Calculated properties

| formula | symmetry | system | theory | remark | isotropic ²⁷Al hyperfine coupling a [MHz] | axial ²⁷Al hyperfine coupling b (A∥ = a + 2b) [MHz] |
|---|---|---|---|---|---|---|
| wurtzite AlN | P63mc | S on N's site next to Zr on Al's site, charge +1, spin 1/2, about Cs symmetry, nucleus: Al with 4 N at 1.86 to 1.96 Å, 2.84 Å from the atom with the most spin | DD-PBE0 on HSE06 geometries | the isotropic part lacks core polarization | 18.7 | 0.43 |
| α-Al2O3 | R-3c | C on O's site next to Si on Al's site, charge 0, spin 1/2, about C1 symmetry, nucleus: Al with 5 O at 1.86 to 2.04 Å and 1 C at 2.00 Å, 2.0 Å from the atom with the most spin | r²SCAN on HSE06 geometries | the isotropic part lacks core polarization | 29.0 | 4.84 |